Compound  Space group  System  Theory  Remark  ²⁹Si principal hyperfine coupling constant (smallest in magnitude) [MHz]  ²⁹Si principal hyperfine coupling constant (intermediate in magnitude) [MHz]  Largest-magnitude principal component of A(²⁹Si) [MHz]
Si  -  substitutional Mg dopant, charge +1, spin 3/2, about Td symmetry, nucleus: Si with 3 Si at 2.33 Å and 1 Mg at 2.59 Å, 2.59 Å from the atom with the most spin, mean of 4 alike  HSE06 hybrid DFT  the isotropic part lacks core polarization  -6.50  -6.50  -47.2
4H-SiC  P63mc  interstitial C next to interstitial N, 4H polytype, charge 0, spin 1/2, about C1 symmetry, nucleus: Si with 4 C at 1.85 to 1.90 Å, 2.76 Å from the atom with the most spin  HSE06 hybrid DFT  this charge is never the stable one; the isotropic part lacks core polarization  -105  -106  -128